DFT results

•Ge≡Ge3 defect near the GeO2/Ge(001) interface, 1.5 Å into the Ge from interface 2, total charge 0, reaction: Ge-H + H2O → Ge-OH + H2
functional: RPBE
remark: one path at one site in one model; the products have a lower arrangement; not checked against measurements
final-state energy relative to the isolated neutral passivated site and gas-phase H2O: 0.85 eV